DFT results

1. cubic YPd2Al (#225): PBEsol magnetic moment 0.00 μB/atom
2. hexagonal MgNbB4 (#191): r2SCAN magnetic moment 0.00 μB/atom